DFT results

o-Hf0.5Zr0.5O2(100)/a-SiO2 heterostructure, Hf atom (bonded to 6 O at 2.02 to 2.16 Å; 2.4 Å from the defect's centre; 3.9 Å into the orthorhombic Hf0.5Zr0.5O2 from the interface) at an O vacancy (charge +2; 4.5 Å into the orthorhombic Hf0.5Zr0.5O2 from the interface) in a stack by DFT-HSE06 (remark: one small model of the interface; the alloy is an ordered stand-in; includes a wider rearrangement of the stack) => q_IAO(Hf) in the ground state 1.51 e